DFT results

PBEsol gives stibiocolumbite (SbNbO4) (+1% biaxial strain in the (001) plane) a lowest zone-center optical phonon frequency (negative if imaginary) of 40.77 1/cm, an average high-frequency dielectric constant of 6.228 and an isotropically averaged refractive index n(λ → ∞) of 2.496. In experiments on unstrained SbNbO4 (stibiocolumbite, Pna21), the refractive index is 2.3977 (at 589 nm, least principal value, natural mineral, may contain Ta).

PBE predicts that NbV [No. 65] has a lowest zone-center optical phonon frequency (negative if imaginary) of 141.5 1/cm.

PBE gives Li4H3O3I [No. 11] a lowest zone-center optical phonon frequency (negative if imaginary) of 43.40 1/cm, an average high-frequency dielectric constant of 2.607 and an isotropically averaged refractive index n(λ → ∞) of 1.614.

PBE predicts that AlN (aluminum nitride) (-0.8% biaxial strain in the (10-10) plane) has a lowest zone-center optical phonon frequency (negative if imaginary) of 235.4 1/cm and an average high-frequency dielectric constant of 4.540. In experiments on unstrained AlN (P63mc), the electronic permittivity is 4.6.

PBE predicts that WNb2 [No. 164] (-0.5% biaxial strain in the (0001) plane) has a lowest zone-center optical phonon frequency (negative if imaginary) of 148.1 1/cm.

PET-MAD-S 1.6 (machine-learned potential) gives CuAu [P4/mmm] (on the lattice of CuIn) a lowest zone-center optical phonon frequency (negative if imaginary) of 94.24 1/cm.

SevenNet-l3i5+D3(BJ) (machine-learned potential) predicts that orthorhombic tridymite (silica) [No. 20] has a lowest zone-center optical phonon frequency (negative if imaginary) of 54.01 1/cm.

r²SCAN predicts that LiIrSc2 [No. 225] has a lowest zone-center optical phonon frequency (negative if imaginary) of 149.0 1/cm.

SevenNet-0 (machine-learned potential) predicts that hexagonal chromium disilicide has a lowest zone-center optical phonon frequency (negative if imaginary) of 119.0 1/cm.

PET-OMAD-S+D3(BJ) (machine-learned potential) predicts that ordered In0.5Ga0.5Te [No. 186] has a lowest zone-center optical phonon frequency (negative if imaginary) of 22.42 1/cm.

PET-OMat-S (machine-learned potential) gives HCrSe2 [Cmcm] a lowest zone-center optical phonon frequency (negative if imaginary) of -715.5 1/cm.

PBE gives hcp cobalt a lowest zone-center optical phonon frequency (negative if imaginary) of 147.3 1/cm.

r²SCAN gives CuAlTi2O6 [R3] (+2.4% biaxial strain in the (0001) plane, other dimensions held) a lowest zone-center optical phonon frequency (negative if imaginary) of 67.06 1/cm.

PBE predicts that a two-dimensional structure of TiSnS4 has a lowest zone-center optical phonon frequency (negative if imaginary) of -143.4 1/cm.

PET-OMat-S (machine-learned potential) gives Sc4Ga3BN8 [No. 6] a lowest zone-center optical phonon frequency (negative if imaginary) of -472.9 1/cm.

MACE-MPA-0 (machine-learned potential) predicts that LiC [No. 71] (+4.5% biaxial strain in the (001) plane) has a lowest zone-center optical phonon frequency (negative if imaginary) of 255.2 1/cm.

PBEsol gives Sr2TiSnO6 [No. 123] (at 6 GPa) a lowest zone-center optical phonon frequency (negative if imaginary) of -141.7 1/cm.

PBE+D3(BJ) gives ordered GaTe0.5Se0.5 [No. 160] a lowest zone-center optical phonon frequency (negative if imaginary) of 50.48 1/cm.

PET-OMat-S (machine-learned potential) predicts that Hf2SnSiO8 [No. 119] has a lowest zone-center optical phonon frequency (negative if imaginary) of 22.25 1/cm.

PBEsol gives InBiF4 [No. 65] a lowest zone-center optical phonon frequency (negative if imaginary) of -63.61 1/cm.

r²SCAN predicts that a two-dimensional structure of PtSe2 (platinum diselenide) (+0.5% uniaxial strain in its plane, at right angles to a shortest lattice vector) has a lowest zone-center optical phonon frequency (negative if imaginary) of 177.3 1/cm.

PBEsol gives NaTaS3 [No. 161] a lowest zone-center optical phonon frequency (negative if imaginary) of 42.58 1/cm.

PET-OMat-S (machine-learned potential) gives SnC7 [No. 8] a lowest zone-center optical phonon frequency (negative if imaginary) of 21.79 1/cm.

Stillinger-Weber (force field) gives ordered Cd0.5Zn0.5Se [No. 156] (+0.5% biaxial strain in the (0001) plane) a lowest zone-center optical phonon frequency (negative if imaginary) of 73.23 1/cm.

PET-MAD-S 1.6 (machine-learned potential) gives Pd2Cd [P63/mmc] a lowest zone-center optical phonon frequency (negative if imaginary) of -60.49 1/cm.

GFN1-xTB (tight binding) predicts that graphite (C) [P63/mmc] (+3% biaxial strain in the (0001) plane, other dimensions held) (remark: doubtful: differences from other cells or methods may come from unequal k-meshes, smearings or other settings) has a lowest zone-center optical phonon frequency (negative if imaginary) of -27.63 1/cm.

PET-OMAD-S+D3(BJ) (machine-learned potential) gives AgInW2O8 (silver indium tungstate) [No. 3] a lowest zone-center optical phonon frequency (negative if imaginary) of 74.87 1/cm.

PET-OMAD-S (machine-learned potential) predicts that ordered Si0.5Ge0.5 [No. 186] (-1.5% biaxial strain in the (11-20) plane) has a lowest zone-center optical phonon frequency (negative if imaginary) of 49.16 1/cm.

PET-OMat-S (machine-learned potential) predicts that a sheet of Ga2SeS has a lowest zone-center optical phonon frequency (negative if imaginary) of 58.09 1/cm.

PET-OMat-S (machine-learned potential) gives KMoAsCl2 [No. 187] a lowest zone-center optical phonon frequency (negative if imaginary) of 75.22 1/cm.

MACE-MPA-0 (machine-learned potential) gives TiCoZn2 [Fm-3m] a lowest zone-center optical phonon frequency (negative if imaginary) of 104.2 1/cm.

PBE gives alpha-zirconium [No. 194] a lowest zone-center optical phonon frequency (negative if imaginary) of 76.43 1/cm.